{"compound": "(101)-oriented Ba2BiF2 surface", "space_group": "I4/mmm, tetragonal", "method": "DFT-r2SCAN", "electron work function [eV]": 3.18}
{"compound": "(201)-oriented Pd5Al2Si surface", "space_group": "Pbam, orthorhombic", "method": "DFT-r2SCAN", "electron work function [eV]": 4.88}
{"compound": "(100)-oriented Ho6TlGa2 surface", "space_group": "Immm, orthorhombic", "method": "DFT-r2SCAN", "electron work function [eV]": 3.06}
{"compound": "(110)-oriented Zr4PdCu3 surface", "space_group": "Pmm2, orthorhombic", "method": "DFT-r2SCAN", "electron work function [eV]": 4.02}
{"compound": "YSc4O", "space_group": "Cmcm", "system": "(100) surface", "method": "DFT-r2SCAN", "electron work function [eV]": 3.18}
{"compound": "CeNi2Sn2", "space_group": "P4/nmm", "system": "(112) surface", "method": "DFT-r2SCAN", "electron work function [eV]": 3.91}
{"compound": "(114)-oriented TaCo2Al5 surface", "space_group": "I4/mmm, tetragonal", "system": "nonmagnetic calculation", "method": "DFT-r2SCAN", "electron work function [eV]": 4.69}
{"compound": "(130)-oriented Co2Ir surface", "space_group": "Cmcm, orthorhombic", "system": "nonmagnetic calculation", "method": "r²SCAN+rVV10", "electron work function [eV]": 5.28}
{"compound": "(210)-oriented B2 YMg surface", "method": "DFT-r2SCAN", "electron work function [eV]": 3.29}
{"compound": "(131)-oriented SrCaSi3 surface", "space_group": "Cmcm, orthorhombic", "method": "DFT (LDA)", "electron work function [eV]": 3.72}
{"compound": "(100)-oriented Ti6Pd7Al16 surface", "space_group": "Fm-3m, cubic", "method": "r²SCAN+rVV10", "electron work function [eV]": 4.54}
{"compound": "(10-12)-oriented Sc2AsSe surface", "space_group": "P6_3/mmc, hexagonal", "method": "DFT-r2SCAN", "electron work function [eV]": 2.92}
{"compound": "YCoSi2", "space_group": "Cmcm", "system": "(100) surface, no spin", "method": "DFT-r2SCAN", "electron work function [eV]": 4.20}
{"compound": "(11-26)-oriented Mo6Ni7 surface", "space_group": "R-3m, rhombohedral", "method": "DFT-r2SCAN", "electron work function [eV]": 4.58}
{"compound": "(111)-oriented Zr5Hg3 surface", "space_group": "I4/mcm, tetragonal", "method": "DFT-r2SCAN", "electron work function [eV]": 3.83}
{"compound": "(310)-oriented CsCl-type MgRh surface", "space_group": "Pm-3m, cubic", "method": "DFT-r2SCAN", "electron work function [eV]": 3.83}